MACE-MPA-0 (machine-learned potential) predicts that monoclinic Ca$_{3}$Zr$_{2}$TiN$_{6}$ (C2/m) has a bulk modulus of 159 GPa.
optB88-vdW predicts that HfSnSSe3 (P3m1) (remark: doubtful: the gap is so narrow that the bands may be inverted) has a mean electron effective mass of 0.40 m_e.
PBEsol predicts that rhombohedral Cd$_{3}$Mg$_{2}$STe$_{4}$ (R3m) (remark: without LO-TO splitting) has a highest zone-center phonon frequency of 354 cm-1.
r2SCAN gives SrCaO2 (P-4m2) a highest zone-centre vibration of the computed cell of 441.7 cm⁻¹ and an energy of mixing from CaO and SrO in the F-43m structure of 13.62 meV/atom.
PBEsol predicts that PdTe5 (P2/m) has a formation energy of -0.17 eV/atom.
mBJ predicts that rhombohedral RbCrF$_{6}$ (R$\bar{3}$) (-2.4% biaxial strain in the (0001) plane) has a largest spin moment on one atom of 0.820 μB.
HSE06 predicts that hexagonal Y$_{2}$Ag$_{2}$Te (P$\bar{6}$m2) (on the lattice of Y2Cu2Te) has a calculated band gap of 0.00 eV.
LDA predicts that trigonal Ta$_{2}$Nb$_{2}$CN (P$\bar{3}$m1) (on the lattice of Ta2Mo2CN) has a density of states within about 0.2 eV of the Fermi level of 0.362 states/eV per atom.
r2SCAN predicts that monoclinic Si (C2/m) (+4.5% biaxial strain in the (001) plane) (remark: doubtful: the gap is so narrow that the bands may be crossed or inverted) has a calculated smallest direct gap of 0.138 eV. In experiments on unstrained Si (phase not stated), the smallest direct gap is 3.4 eV (4.2 K, at the Γ point).
r2SCAN predicts that cubic MoP (Fm$\bar{3}$m) has a formation energy of 0.01 eV/atom.
Hartree-Fock gives orthorhombic CuGaSSe (I2$_{1}$2$_{1}$2$_{1}$) a volume of 23.3 Å³/atom.
LDA predicts that trigonal KNaZn$_{2}$Sb$_{2}$ (P$\bar{3}$m1) has a volume of 26.1 Å³/atom.